- β-mercury sulfide: r²SCAN energy of formation -0.21 eV per atom [experiment: formation enthalpy = -53.6 kJ/mol, or -0.278 eV/atom (metacinnabar, 298 K)]
- Li3CuCl4 (P-43m): r²SCAN energy of formation -1.69 eV per atom
- NaFe₃O₅ (C2/m, monoclinic): r2SCAN+rVV10 energy of formation -1.72 eV per atom
- LiMn₆Ge₄Si₂ (P6/mmm, hexagonal): r²SCAN energy of formation -0.19 eV per atom
- Mg₃OCl₄ (Ima2, orthorhombic): PBE energy of formation -2.00 eV per atom
- TaVSi (P4/nmm, tetragonal): r²SCAN energy of formation -0.63 eV per atom
- Mn₁₂Zn₃InC₄ (Im3̄m, cubic): PBE energy of formation 0.01 eV per atom
- LuAuTe2 (C2/m): r2SCAN+rVV10 energy of formation -0.84 eV per atom